Simulation summary

| Crystal | Space group | Case | Functional | Result | experiment |
|---|---|---|---|---|---|
| ilmenite-type zinc metatitanate | #148 | -0.5% uniaxial strain along [0001] | DFT (r2SCAN) | computed smallest direct gap 3.487 eV | unstrained ZnTiO3 (R-3): band gap 3.1 eV |
| 2H-TaLiS₂ | #194 | - | HSE06@PBE | computed smallest direct gap 2.072 eV | - |
| Li₂Na₂Rb₃CsTe₄ | #42 | - | hybrid DFT (HSE06) | computed smallest direct gap 2.942 eV | - |
| Ga₂ZnMg₃P₂N₈ | #1 | - | hybrid DFT (HSE06) | computed smallest direct gap 3.957 eV; hole mass (harmonic mean over directions) 1.290 m_e | - |
| scandium aluminate | #167 | - | DD-PBE0 | computed smallest direct gap 6.192 eV | - |
| CdNiF₆ | #148 | - | MN12-SX | computed smallest direct gap 4.364 eV | - |
| Au₃TeO₃F₃ | #146 | - | CAM-B3LYP | computed smallest direct gap 3.012 eV | - |
| GaBN2 | Pmma | - | PBE0@PBE | computed smallest direct gap 4.391 eV | - |
| LuYCl₂Br₄ | #5 | +1.5% biaxial strain in the (001) plane, other dimensions held | vdW-DF2 | computed smallest direct gap 4.041 eV | - |
| TiBr2I2 | Cmmm | - | CAM-B3LYP | computed smallest direct gap 4.006 eV | - |
| Sn2SeTe | - | sheet, +2% biaxial strain in its plane | GW (G₀W₀@r2SCAN) | computed smallest direct gap 1.927 eV | - |
| tribarium tungstate | #225 | at 5 GPa | DD-r2SCANH | computed smallest direct gap 4.977 eV | - |